crystal	space group	theory	lowest optical phonon at the zone centre (negative if imaginary) [cm⁻¹]
Nb2Co3Sn2	R3m, no. 160	PET-OMat-S (machine-learned potential)	91.54